First-principles data

compound	space group	system	method	electron POP scattering rate at 600 K (undoped crystal) [per ps]	AMSET thermopower at n = 10¹⁹ cm⁻³ and T = 600 K [μV K⁻¹]
Cu2ZnSiTe4	I-4, #82	temperature: 600, bands: hse06, carriers: electrons, doping: 19	AMSET without the carriers' screening of phonons (r2SCAN's bands fitted to HSE06's, with spin-orbit coupling)	29.9	-304